First-principles data

TcTi₃Zr₅ in R3 / DFT-r2SCAN / rigidity modulus 21 GPa / E 60 GPa
In₁₁YN₁₂ in Pmc2₁ / HSE06 with spin-orbit coupling where it matters, over all directions / average electron effective mass 0.13 m₀
CdGeO3 perovskite in Pnma, (120) surface / DFT-r2SCAN / valence band maximum below the vacuum level 6.98 eV
GaCuPb₂O₄ in P2₁/c, temperature: 300 / Boltzmann equation in the hybrid HSE06 / average lattice thermal conductivity at 300 K from the Boltzmann transport equation (HSE06) 0.82 W/(m K) / κL along the lowest-κ direction at 300 K (HSE06, BTE) 0.53 W/(m K) / lattice thermal conductivity anisotropy ratio κ_max/κ_min at 300 K (BTE, HSE06) 2.08 / mean fractional phonon linewidth ⟨Γ/ω⟩ at T = 300 K from HSE06 4.5 % / relative coherence contribution to the lattice thermal conductivity at 300 K (HSE06) 32 %